crystal & symmetry & method & result \\
\hline
Cs3Y(PO4)2 & P21 & r²SCAN shifted to the HSE06 gap & refractive index at long wavelengths 1.63; electronic permittivity 2.65; refractive index at 589 nm 1.64; birefringence at long wavelengths 0.007; birefringence at 589 nm 0.007; Abbe number 63 \\
triclinic C$_{15}$H$_{12}$F$_{2}$O$_{2}$ & P-1 & r²SCAN+rVV10 & elastic constant (C44) 2.9 GPa; elastic constant (C55) 5.0 GPa; elastic constant (C66) 2.4 GPa; elastic constant (C14) -0.3 GPa; elastic constant (C15) -0.9 GPa; elastic constant (C16) -0.9 GPa \\
orthorhombic Rh$_{6}$CuAl$_{5}$ & Cmmm & r2SCAN meta-GGA & nearest neighbours (Rh–Al) 2.55 Å; nearest neighbours (Rh–Cu) 2.59 Å \\
Hf3Ni12Ga & P4/mmm & r2SCAN meta-GGA & volume 12.2 Å³/atom \\